DFT results

Within RPBE ΔSCF on r²SCAN+rVV10 geometries, a surface W atom (bonded to 10 W, and to C of the adsorbate; level with the adsorbate-free surface's top heavy atom) beside intact adsorbed HCOOH on clean (110) surface of tungsten (at a coverage of 0.88/nm²) (remark: its lab check passed, but had no case like this) is found to have a core-level W 4f7/2 binding energy (from the Fermi level, calibrated to one measured line) of 31.09 eV and a core-level W 4f7/2 binding-energy shift (relative to the substrate's own line) of -0.30 eV.
Within rev-vdW-DF2, Al(CH3) adsorbed on Al/Co-terminated CoAl(110) is found to have a net Bader charge on the adsorbate of 0.90 e, a work function change on adsorption (one adsorbate per 0.91 nm²) of -0.28 eV and a highest harmonic wavenumber of the adsorbate of 3018 cm-1.
the planar-constrained layered hexagonal phase of GaN with 2.08% of the cations replaced by Be and 2.08% of the anions by O (fully relaxed, single Ga$_{47}$BeN$_{47}$O SQS) was studied in r²SCAN+rVV10, where its volume per cation site equals 22.14 Å³ and its c/a ratio equals 1.437.
the reaction Ru(cymene)(chd)* → Ru(cyclo[C(CH(CH3)2)CHCHC(CH2)CHCH])(chd)* + H* on Ru(0001) precovered with 5.7 NH per nm² (1.59 nm² cell, chd: 1,3-cyclohexadiene, cymene: p-cymene) was studied in harmonic transition-state theory on r²SCAN+rVV10//rev-vdW-DF2 (remark: the same calculation in rev-vdW-DF2 missed its lab check on clean surfaces' barriers; may be too fast, as any rise to the separated fragments isn't counted), where its log10 of the forward rate constant in s⁻¹ (200 °C) equals 8.0, its log10 of the forward rate constant in s⁻¹ (300 °C) equals 8.7 and its log10 of the forward rate constant in s⁻¹ (400 °C) equals 9.1.
Within RPBE on rescaled rev-vdW-DF2 geometries, Sn in place of one Si atom 4.9 Å below the Ni/Si-terminated NiSi(111) surface (axes b < a < c) (remark: the same calculation in rev-vdW-DF2 missed its lab check on pure metals) is found to have a substitution energy (Sn taken from solid α-Sn, Si returned to solid Si) of 1.28 eV.
The point defect $\mathrm{Ru_{Si}}$ in zinc-blende Ge$_{0.5}$Si$_{0.5}$ (ordered cell, neutral defect density 1e20 cm⁻³) was studied in PBEsol (partly with r²SCAN force constants) + T-matrix and Boltzmann transport (remark: the same calculation in r2SCAN missed its lab check; from a small supercell, whose images affect the defect strongly; the real, disordered material conducts heat much less well), where its lattice thermal conductivity at 200 K equals 68.5 W/(m K), its lattice thermal conductivity at 400 K equals 38.2 W/(m K) and its lattice thermal conductivity at 600 K equals 27.6 W/(m K).
a 5-layer stack of MoS2 in AbA BcB CaC BcB AbA stacking (site letters run upward through the stack, cations lowercase and anions uppercase) was studied in DFT-LDA (remark: not checked against measurements), where its spacing between the facing atomic planes of layers 1 and 2 (from the bottom) equals 2.889 Å, its spacing between the facing atomic planes of layers 2 and 3 (from the bottom) equals 2.898 Å, its spacing between the facing atomic planes of layers 3 and 4 (from the bottom) equals 2.898 Å and its spacing between the facing atomic planes of layers 4 and 5 (from the bottom) equals 2.889 Å.
Within ωB97X-D3(BJ), gaseous GeCl2(PMe3)⁺ (doublet, cation of: dichloro(trimethylphosphine)germanium) is found to have a zero-point energy of 3.225 eV.
Within a collision-limit estimate on ωB97M-V//PBE0-D3(BJ), the gas-phase reaction Ir(CO)3(NO) → Ir(CO)3 + NO (remark: not checked against measurements; unsure, as CCSD(T) disagrees) is found to have a log10 of an upper bound on the high-pressure rate constant in s⁻¹ (200 °C) of 2.2, a log10 of an upper bound on the high-pressure rate constant in s⁻¹ (300 °C) of 5.2 and a log10 of an upper bound on the high-pressure rate constant in s⁻¹ (400 °C) of 7.3.
Within r²SCAN+rVV10, a 180° ferroelectric domain wall lying in the (21$\bar{3}$0) plane of wurtzite MgS (at +3% biaxial strain transverse to the polar axis, IDB* domain wall, kink-to-kink distance 2½ cells, step carried by the kinks already present) is found to have a mean bond length of Mg (inside a domain) of 2.472 Å, a mean bond length of Mg (at the wall) of 2.474 Å and a mean bond length of Mg (at the moving wall's transition state) of 2.486 Å.
the dissociation of SrBr$_{2}$ into SrBr and Br in the gas phase was studied in B2GP-PLYP-D3(BJ)//ωB97X-D3(BJ) (remark: not checked against measurements), where its bond dissociation energy at 0 K equals 4.22 eV.
Within r²SCAN+rVV10, layered hexagonal phase of GaN with zirconium on 18.8% of the cation sites and a compensating cation-vacancy concentration of 6.25% of those sites, constrained to stay flat (fully relaxed, single Ga$_{36}$Zr$_{9}$N$_{48}$ SQS) is found to have an effective coordination number of Ga of 3.6, a mean bond length of Ga of 1.952 Å, an effective coordination number of Zr of 4.2, a mean bond length of Zr of 2.089 Å, an effective coordination number of N of 3.5 and a mean bond length of N of 1.978 Å.